DFT results

crystal, symmetry, system, method, remark, result
RbAs, #63, on the lattice of CsAs, HSE, -, calculated band gap 0.00 eV
hcp Ni, P63/mmc, +4.5% shear strain between [1-100] and [11-20], PBEsol+DMFT, -, largest lasting moment of a d shell in the paramagnet 0.333 μB; largest instantaneous moment of a d shell 1.041 μB; mass enhancement of the quasiparticles 2.321
BaAlGaO4, P1, -, r²SCAN, -, bulk modulus 83 GPa
In2GaN3, P-3m1, +1% biaxial strain in the (0001) plane, GGA-PBEsol, -, lowest optical phonon at the zone centre (negative if imaginary) 94.42 cm⁻¹
AlScZn3S6, #160, -, LDA+U, -, calculated band gap 0.35 eV
NiCu2Pt3Nb6, #12, -, r²SCAN, -, density 11.93 g/cm³; mean distance to the nearest neighbour 2.753 Å; lattice constant a 9.785 Å; lattice constant b 5.521 Å; lattice constant c 6.848 Å; β of the conventional cell 91.78 °
SbCrF6, #148, -, GGA-PBEsol, -, elastic constant C44 34.44 GPa; largest spin moment on one atom 2.510 μB; Poisson's ratio (Hill average) -0.006; longitudinal speed of sound in a polycrystal 3.111 km/s; transverse speed of sound in a polycrystal 2.206 km/s; elastic Debye temperature 287.9 K
In2SSe2, #44, -, GGA-PBEsol, doubtful, static dielectric constant 13.1
AgCOBr, Pmn21, -, HSE06+D3, -, calculated smallest direct gap 4.257 eV
Ba2MgCdPt4In2, C222, -, LDA, -, volume 22.5 Å³ per atom
ZnRu2V, #123, at 4 GPa, r²SCAN, -, lowest optical phonon at the zone centre (negative if imaginary) 99.74 cm⁻¹
Sr2CN2BrI, #8, -, PET-MAD-S 1.6 (machine-learned potential), -, formation energy -1.62 eV per atom
Cu2Sr2SSeF2, #99, -, AM05, -, mean electronic relative permittivity 5.765; long-wavelength refractive index (mean over directions) 2.401
Al4Nb2Y, #139, -, GGA-PBEsol, -, elastic constant C33 196.6 GPa; elastic constant C44 81.24 GPa; Poisson's ratio (Hill average) 0.227; longitudinal speed of sound in a polycrystal 6.710 km/s; transverse speed of sound in a polycrystal 3.990 km/s; elastic Debye temperature 500.1 K
PtV2, #69, -, r²SCAN+rVV10, -, formation energy -0.38 eV per atom
AuKRbAs, #11, "-2.25% biaxial strain in the (010) plane, other dimensions held", GGA-PBEsol, -, lowest optical phonon at the zone centre (negative if imaginary) 44.47 cm⁻¹